Computed values

Formula  Case  Theory  Remark  log10(equilibrium coverage) of the molecularly adsorbed species at 250 °C, as a fraction of sites and with reactions neglected
a-HfO2 (6.7 OH/nm²)  dichlorobis(cyclopentadienyl)hafnium adsorbed on a full inhibitor layer of aniline (bound by aniline + OH* → C6H6N* + H2O; 4.2 per nm²), less one molecule per cell,, 1.19 nm² supercell, gas pressure 10 Pa  transition-state theory on HSE06-D3(BJ)//r²SCAN+rVV10  not checked against measurements; one patch of a glass that a learned potential made; with estimated vibrations  -4.7
clean W(110)  (tert-butylimido)tris(dimethylamido)tantalum adsorbed on a full inhibitor layer of aniline (bound by aniline → C6H6N* + ½ H2; 2.0 per nm²), less one molecule per cell,, 1.48 nm² supercell, gas pressure 10 Pa  transition-state theory on rev-vdW-DF2//r²SCAN+rVV10  not checked against measurements; with estimated vibrations  -0.4
bare TiN(100)  RuO4 adsorbed on a full inhibitor layer of pyridine (bound by pyridine → C5H4N* + ½ H2; 4.5 per nm²), less one molecule per cell,, 1.78 nm² cell, gas at 10 Pa  transition-state theory on rev-vdW-DF2//r²SCAN+rVV10  not checked against measurements; its electronic state is in doubt; with estimated vibrations  0.0
amorphous Si3N4 with surface densities of 4.3 NH2 and 4.3 NH per nm²  (cyclopentadienyl)tris(dimethylamido)zirconium adsorbed, 1.16 nm² supercell, gas pressure 10 Pa  transition-state theory on rev-vdW-DF2//r²SCAN+rVV10  not checked against measurements; one patch of a glass that a learned potential made; the slab has a lower form  -6.7